First-principles data

compound & symmetry & theory & net magnetization [μB/atom] \\
\hline
TaVPd4 & Pmmm & DFT (r2SCAN) & 0.00 \\
rhombohedral NpO₆Sr₃ & R-3 & DFT (r2SCAN) & 0.00 \\